Compound & System & Functional & Remark & Result \\
\hline
HF-mediated Si-H bond rupture of SiF₃-H with H₃O⁺, in water & 3 extra explicit H2O, [preassociated etchant] = 1 M, associative mechanism & DLPNO-CCSD(T)/CBS//B3LYP-D4 plus ωB97M-V/SMD solvation & this method missed its lab check & Gibbs energy of the reactant complex relative to the separated reactants (25 °C) 31.1 kJ/mol; Gibbs energy of the first transition state relative to the separated reactants (Si-F forms, Si-O forms and H transfer, 25 °C) 72.7 kJ/mol; Gibbs energy of the intermediate relative to the separated reactants (adduct, 25 °C) 57.8 kJ/mol; Gibbs energy of the second transition state relative to the separated reactants (Si-H breaks and H transfer, 25 °C) 81.9 kJ/mol; Gibbs energy of the product complex relative to the separated reactants (25 °C) -57.0 kJ/mol \\
In-Ga-Zn oxide (amorphous, 4:2:3 metal atomic ratio) & O atom (bonded to 3 In and 1 Zn; 3.71 Å from the defect) at an O vacancy with one H 2.2 Å away (charge -1; as H on metal; the missing O was bonded to 1 In, 1 Ga and 2 Zn; the metals nearest to the vacant site are Zn at 1.4 Å, Ga at 1.5 Å, Zn at 2.0 Å, In at 2.4 Å and Zn at 3.4 Å) & DFT-r2SCAN & such values missed their lab check; a learned potential made the glass; it may ionize in a larger cell; metals trap two of the electrons, and in HSE06 such forms are almost never as stable as charge +1; the sign means little, as η is near 1 & quadrupole coupling C_Q of ¹⁷O 1.03 MHz; field-gradient asymmetry η 0.94 \\